Calculations on ScNb₂C₂N [I4/mmm, no. 139] (spin-orbit: if heavy) with anisotropic Eliashberg theory in r2SCAN yield an anisotropic Eliashberg Tc with the r2SCAN functional (incl. SOC correction, if any) of 7.5 K.
With anisotropic Eliashberg theory in r2SCAN, we obtain for Zn₃GaAl₃ [R-3, no. 148] (spin-orbit: if heavy) an anisotropic Eliashberg Tc with the r2SCAN functional (incl. SOC correction, if any) of 2.2 K.
Calculations on Pd₃S₂ [R32, no. 155] (spin-orbit: if heavy) with anisotropic Eliashberg theory in r2SCAN yield an anisotropic Eliashberg Tc with the r2SCAN functional (incl. SOC correction, if any) of 0.0 K.
With anisotropic Eliashberg theory in r2SCAN, we obtain for CoNiGe4 [P4/mmm] (spin-orbit: if heavy) an anisotropic Eliashberg Tc with the r2SCAN functional (incl. SOC correction, if any) of 0.0 K.
With anisotropic Eliashberg theory in r2SCAN, we obtain for CoNi₃Si₈ [Pm-3m, no. 221] an anisotropic Eliashberg Tc with the r2SCAN functional (incl. SOC correction, if any) of 0.0 K.
With anisotropic Eliashberg theory in r2SCAN, we obtain for bcc Mo an anisotropic Eliashberg Tc with the r2SCAN functional (incl. SOC correction, if any) of 1.0 K.
With anisotropic Eliashberg theory in r2SCAN, we obtain for Li₂RuSi₃ [P6₃/mmc, no. 194] (spin-orbit: if heavy) an anisotropic Eliashberg Tc with the r2SCAN functional (incl. SOC correction, if any) of 22.0 K.
Calculations on NbO [Pm-3m, no. 221] with anisotropic Eliashberg theory in r2SCAN yield an anisotropic Eliashberg Tc with the r2SCAN functional (incl. SOC correction, if any) of 3.2 K.
With anisotropic Eliashberg theory in r2SCAN, we obtain for TcRuSi [I4mm, no. 107] (spin-orbit: if heavy) an anisotropic Eliashberg Tc with the r2SCAN functional (incl. SOC correction, if any) of 7.3 K.
Calculations on Al₂B₅ [C2/m, no. 12] with anisotropic Eliashberg theory in r2SCAN yield an anisotropic Eliashberg Tc with the r2SCAN functional (incl. SOC correction, if any) of 1.2 K.
Calculations on LiMgB₃ [R-3m, no. 166] (spin-orbit: if heavy) with anisotropic Eliashberg theory in r2SCAN yield an anisotropic Eliashberg Tc with the r2SCAN functional (incl. SOC correction, if any) of 37.6 K.
With anisotropic Eliashberg theory in r2SCAN, we obtain for TiNb₂ [P-3m1, no. 164] an anisotropic Eliashberg Tc with the r2SCAN functional (incl. SOC correction, if any) of 11.6 K.
Calculations on LaMg₄Pd [Pmma, no. 51] with anisotropic Eliashberg theory in r2SCAN yield an anisotropic Eliashberg Tc with the r2SCAN functional (incl. SOC correction, if any) of 0.6 K.
With anisotropic Eliashberg theory in r2SCAN, we obtain for YTc₄Si₂ [Cmmm, no. 65] (spin-orbit: if heavy) an anisotropic Eliashberg Tc with the r2SCAN functional (incl. SOC correction, if any) of 8.4 K.
With anisotropic Eliashberg theory in r2SCAN, we obtain for V2Zn [Fmmm] (spin-orbit: if heavy) an anisotropic Eliashberg Tc with the r2SCAN functional (incl. SOC correction, if any) of 2.2 K.
With anisotropic Eliashberg theory in r2SCAN, we obtain for AsS₂ [P-3m1, no. 164] (spin-orbit: if heavy) an anisotropic Eliashberg Tc with the r2SCAN functional (incl. SOC correction, if any) of 9.1 K.
With anisotropic Eliashberg theory in r2SCAN, we obtain for Y₃Co₂B₂N₃ [I4/mmm, no. 139] an anisotropic Eliashberg Tc with the r2SCAN functional (incl. SOC correction, if any) of 0.0 K.
Calculations on YNiB₂ [Pnma, no. 62] (spin-orbit: if heavy) with anisotropic Eliashberg theory in r2SCAN yield an anisotropic Eliashberg Tc with the r2SCAN functional (incl. SOC correction, if any) of 3.9 K.
Calculations on Sc8CO7 [Fm-3m] (spin-orbit: if heavy) with anisotropic Eliashberg theory in r2SCAN yield an anisotropic Eliashberg Tc with the r2SCAN functional (incl. SOC correction, if any) of 6.2 K.
Calculations on Zr₆N₅ [C2/m, no. 12] (spin-orbit: if heavy) with anisotropic Eliashberg theory in r2SCAN yield an anisotropic Eliashberg Tc with the r2SCAN functional (incl. SOC correction, if any) of 6.7 K.
Calculations on Mg₂Ni₃Cd₃ [P4/mmm, no. 123] (spin-orbit: if heavy) with anisotropic Eliashberg theory in r2SCAN yield an anisotropic Eliashberg Tc with the r2SCAN functional (incl. SOC correction, if any) of 0.0 K.
Calculations on TiV₂C₃ [C2/m, no. 12] (spin-orbit: if heavy) with anisotropic Eliashberg theory in r2SCAN yield an anisotropic Eliashberg Tc with the r2SCAN functional (incl. SOC correction, if any) of 10.1 K.
With anisotropic Eliashberg theory in r2SCAN, we obtain for NiBe₂ [Fd-3m, no. 227] (spin-orbit: if heavy) an anisotropic Eliashberg Tc with the r2SCAN functional (incl. SOC correction, if any) of 0.8 K.
With anisotropic Eliashberg theory in r2SCAN, we obtain for Ti₄SiN₃ [P6₃/mmc, no. 194] an anisotropic Eliashberg Tc with the r2SCAN functional (incl. SOC correction, if any) of 7.1 K.